First-principles data

HSE06 on r2SCAN geometries run on a-InGaO (In:Ga = 1:5), Ga atom (bonded to 5 O at 1.84 to 2.08 Å), pristine structure from quench run 7 (remark: such values missed their lab check; a learned potential made the glass; the sign means little, as η is near 1) finished: ⁷¹Ga QCC (C_Q) = -22.4 MHz
ωB97X-D3(BJ) run on gaseous YCl3(thf)⁺, doublet, cation of: trichloro(tetrahydrofuran)yttrium finished: widest angle at yttrium between Y–Cl and Y–O bonds = 110 deg
r2SCAN ΔSCF run on monoclinic HfO2(010) between TiN(001) electrodes, N atom (bonded to 4 Ti at 1.97 to 2.23 Å and 1 La at 2.36 Å; bonded to the added La; in the electrode's outer plane) at La on Ti's site (1.0 Å outside the electrode's outer plane) in a stack (remark: atoms' shifts narrowly missed their lab check; one small model of the interface; the stack has a lower, rebuilt form; includes a wider rearrangement of the stack) finished: N 1s core-level shift relative to the same atom in the defect-free structure = -0.42 eV
rev-vdW-DF2 run on Co(acac)2 adsorbed on Co/Si-terminated CoSi(100) precovered with 1.9 acac per nm², 1.56 nm² cell, acac: acetylacetonate (remark: this method missed its lab check on clean surfaces) finished: adsorbate binding energy (negative = attractive) = -1.01 eV
LAK run on orthorhombic TaIr intermetallic (space group Pmma, #51) (remark: not checked against measurements; the lattice has imaginary phonons at 295 K in one or more functionals) finished: (ρ₀λ)_a, constant mean free path = 11.7 ×10⁻¹⁶ Ω m², ρλ along the b axis at constant λ = 6.44 ×10⁻¹⁶ Ω m², resistivity–mean free path product for transport along c, constant-λ approximation = 10.5 ×10⁻¹⁶ Ω m², product of bulk resistivity and electron mean free path, averaged over current directions, with constant mean free path = 8.94 ×10⁻¹⁶ Ω m²
r2SCAN+rVV10 run on Si(001) 2×1 surface without co-adsorbates, reaction CH2* → CH* + H* (decomposition of an adsorbed fragment; the group's H moves to a surface Si atom that is two bonds from its site) bridging the two atoms of one dimer (Si and Si), 2.36 nm² supercell (remark: not checked against measurements) finished: reaction energy ΔE = 0.68 eV, best-site reaction energy to the product, among the sites sampled = 0.60 eV
PBEsol ΔSCF on r2SCAN+rVV10 geometries run on pristine p(2×2)-reconstructed Ge(100) with buckled dimers, C atom (in C4H10Al; bonded to 2 H, C and Al; one of 2 alike) of reacted AlEt3 (split into C4H10Al (on Ge) and C2H5 (on Ge)), surface coverage 0.78 nm⁻² (remark: its lab check passed, but had no case like this; other products may be lower) finished: C 1s BE (vs. E_vac of the adsorbate-free surface, one-point calibration to experiment) = 288.42 eV
r²SCAN run on BAs (space group F-43m), Fe on B's site at the B core of the 30° Shockley partial, Burgers vector 1/6⟨112⟩, line along ⟨110⟩, glide plane (111), core structure: glide set, with its core atoms paired along the line, one defect per 13.5 Å of line (remark: this method missed its lab check in Si; the clean dislocation would itself be charged; an electronic state is unsure) finished: segregation energy from the bulk (charge state -1) to the dislocation core (charge state 0), Fermi level at mid-gap, sign chosen so that positive means attraction = 1.12 eV
r2SCAN+rVV10 run on β-Ga2O3 film (C2/m phase, (010) orientation, free-standing, 10 cation layers), (a, b, c) = (12.2, 3.0, 5.8) Å for indexing, 2:1 Cl-for-O exchange on both faces, 2 O replaced per face per 69 Å² cell (remark: not checked against measurements) finished: average bond length of 3-fold coordinated surface O = 1.91 angstrom, average q_Bader of surface O bound to 3 cations = -1.26 e
r²SCAN run on hexagonal SiC (space group P6_3mc, #186), Ga_Si at the Si core of the basal-plane 90° Shockley partial dislocation, 4H polytype, Burgers vector 1/3⟨1-100⟩, line along ⟨11-20⟩, glide plane (0001), core structure: glide set, with the single-period reconstruction, one defect per 12.3 Å of line (remark: this method missed its lab check in Si) finished: defect–dislocation interaction energy, attraction counted as positive, Fermi energy 0.51 eV above the valence band edge = 1.64 eV, defect–dislocation interaction energy, attraction counted as positive, Fermi energy 2.07 eV above the valence band edge = 0.43 eV
rev-vdW-DF2//r2SCAN+rVV10 run on α-cristobalite SiO2(101) with 4.9 single silanols per nm², reaction Ta-O-H* + SiH3(NiPr2) → Ta-O-SiH3* + HNiPr2 (next cycle's ligand exchange; following O-H* + TaCl5 → O-TaCl4* + HCl and then O-TaCl4* + H2O → O-TaCl3(OH)* + HCl and then O-TaCl3(OH)* + H2O → O-TaCl2(OH)2* + HCl and then O-TaCl2(OH)2* + H2O → O-TaCl(OH)3* + HCl and then O-TaCl(OH)3* + H2O → O-Ta(OH)4* + HCl; the grafted Ta is bonded to one O and one OH of the surface), 1.63 nm² cell (remark: not checked against measurements) finished: adsorption energy E_ads of the reactant (negative = exothermic) = -0.94 eV, final-state energy with the by-product desorbed, referenced to the isolated reactants = -0.83 eV, ΔE (separated reactants → adsorbed products, before desorption) = -1.32 eV, desorption energy of the gas-phase product = 0.49 eV
binary-encounter-Bethe (BEB) theory on G0W0 levels//ωB97X-D3(BJ) run on gaseous MgH(iPr), name: hydrido(isopropyl)magnesium (remark: not checked against measurements) finished: Maxwell-averaged electron ionisation rate coefficient ⟨σv⟩ at T_e = 2 eV = 6e-16 m³/s, Maxwell-averaged electron ionisation rate coefficient ⟨σv⟩ at T_e = 3 eV = 4.1e-15 m³/s, Maxwell-averaged electron ionisation rate coefficient ⟨σv⟩ at T_e = 5 eV = 2.3e-14 m³/s, Maxwell-averaged electron ionisation rate coefficient ⟨σv⟩ at T_e = 10 eV = 1.1e-13 m³/s
RPBE//rev-vdW-DF2 run on reaction Ti(CH3)2Cp2* → Ti(CH3)2(Cp)* + (Cp)* on Si-terminated TiSi(210) (axes b < c < a) (remark: this method puts whole depositions too far uphill) finished: surface reaction energy ΔE, each adsorbate in its own cell = -0.43 eV
LAK on r2SCAN geometries run on non-crystalline In–Ga–Zn oxide with [In]:[Ga]:[Zn] = 1:1:2, H atom (neighbours Zn at 1.68 Å (which has 3 O), Zn at 1.74 Å (4 O), In at 2.29 Å (4 O); nearest O at 2.74 and 2.88 Å) at an O vacancy holding two H (charge +2; as one H on metal and a hydroxyl; the missing O was bonded to 1 In, 1 Ga and 2 Zn; nearest metals Zn at 2.0 Å, Zn at 2.0 Å, In at 2.2 Å, Ga at 2.4 Å and Zn at 3.4 Å) (remark: such values missed their lab check, which had only other elements; a learned potential made the glass) finished: quadrupolar coupling C_Q(²H) = -0.042 MHz, η_Q = 0.64
RPBE//r2SCAN+rVV10 run on hydroxylated hexagonal La2O3(0001), with 10.0 OH per nm², reaction O-H* + HfCp(NMe2)3 → O-Hf(C5H5)(NMe2)2* + HNMe2 (first ligand exchange), cell area 1.20 nm² (remark: r2SCAN+rVV10 missed its lab check on barriers) finished: activation energy from the adsorbed state = 0.14 eV, TS energy relative to isolated reactants = 1.50 eV, E(TS) − E(adsorbed products) = 0.78 eV, overall barrier height including desorption, max(E_j − E_i) over all states i and later states j = 1.50 eV
r²SCAN run on non-crystalline In–Ga–Zn oxide with [In]:[Ga]:[Zn] = 4:1:1, O atom (of a hydroxyl; neighbours In at 2.15 Å (which has 6 O), In at 2.16 Å (5 O); H at 0.978 Å; 0.98 Å from the defect) at interstitial H (charge -1; as a hydroxyl; nearest metals In at 2.6 Å, In at 2.7 Å, In at 2.8 Å, Zn at 3.2 Å and In at 3.2 Å) (remark: not checked against measurements; a learned potential made the glass; it may ionize in a larger cell; metals trap two of the electrons, and in HSE06 such forms are almost never as stable as charge +1; without the cell's charged background, about 0.2 eV higher per unit of positive charge; with the core hole its sign may differ) finished: initial-state O 1s binding energy relative to the average for oxygen in the defect-free film = 0.64 eV, initial-state ΔBE(O 1s) vs. the same atom without the defect = 0.26 eV
rev-vdW-DF2 run on reaction AlBr* + H* → Al* + HBr* on Al-terminated D023-ZrAl3(110) (remark: this method puts whole depositions too far uphill) finished: surface reaction energy ΔE, each adsorbate in its own cell = 1.53 eV
HSE06 + transition-state theory with r2SCAN prefactors run on F on O's site in amorphous InGaZnO4 of low density (5.53 g/cm³), mean over sites (remark: a learned potential made the glass; not checked against measurements; a lower hop is often missed; one hop doesn't show how mobile it is) finished: log10(rate/s⁻¹) of the lowest-barrier F hop to a new site, q = +1, T = 100 °C = -6.2, log10(rate/s⁻¹) of the lowest-barrier F hop to a new site, q = +1, T = 250 °C = -0.6, log10(rate/s⁻¹) of the lowest-barrier F hop to a new site, q = +1, T = 400 °C = 2.5
r2SCAN+rVV10 run on CH4 adsorbed on GaN(0001), with three Cl for every four top Ga atoms, coverage 0.95 per nm², intact (remark: the slab has an unscreened polarization field) finished: minimum nonbonded H(ads)···Cl(surf) distance = 3.15 angstrom, largest C-H bond length change upon adsorption = 0.001 angstrom
rev-vdW-DF2 run on N2O* → N2* + O* on Ru(0001) with 3.1 Me-amd per nm², 1.59 nm² cell, Me-amd: N,N'-dimethylacetamidinate (remark: not checked against measurements) finished: surface reaction energy ΔE, each adsorbate in its own cell = -2.84 eV
r2SCAN+rVV10 run on non-crystalline SiOₓ of composition x = 1.75 (Si40O70 cell), reaction Si-Si + HBr → Si-Br + H-Si of one molecule with one Si-Si bond, encounter complex, one 2.35 Å Si–Si bond taken as typical, attacked Si bonded to 3 O and 1 Si, leaving Si to 3 O and 1 Si angled at 106°, 109°, 117° from the bond (remark: the glass is a bond-switching model) finished: d(Si_attacked–Si_leaving) = 2.34 angstrom, Si(attacked)–Br(molecule) distance = 3.88 angstrom, separation between the incoming molecule's Br and the transferred H = 1.43 angstrom, leaving Si–transferred H separation = 4.51 angstrom
rev-vdW-DF2 run on atomic H adsorbed on Si-terminated tetragonal MoSi2(112) precovered with 6.5 CH3 per nm², 1.24 nm² cell (remark: this method missed its lab check on clean surfaces; the surface itself rearranges; an adsorbed state may be short-lived; the layer has a lower arrangement that the search missed; may include a further rebuilding of the surface) finished: formation energy w.r.t. H2 gas = -0.39 eV, change in adsorbate binding energy from the clean surface (positive = weakened, negative = strengthened) = 0.13 eV
ωB97M-V//ωB97X-D3(BJ) run on the gas-phase oxidative addition Mo(EtCp)2 + H2 → MoH2(EtCp)2 (remark: this method missed its lab check on activation energies) finished: transition-state enthalpy relative to the separated reactants at 298 K for the triplet pathway = 76.4 kJ mol⁻¹
rev-vdW-DF2 run on conversion of surface-bound HCOOH to surface-bound COOH and one H adatom on Ir(111) with acac preadsorbed at an areal density of 1.9 nm⁻², 1.61 nm² cell, acac: acetylacetonate finished: C-H bond length in the transition state (breaking bond) = 1.19 angstrom, ν_imag of the transition state (magnitude, slab frozen) = 120 1/cm, q_Bader(ads) at the TS = -0.44 e, change in forward activation energy on including zero-point energy = -0.07 eV